Q: What does DFT (r2SCAN) give for BaSr2In3 [P4/mmm]?
A: The mean Ba Bader volume is 30.9 Å3, the mean Sr Bader volume is 22.0 Å3 and the mean In Bader volume is 45.2 Å3.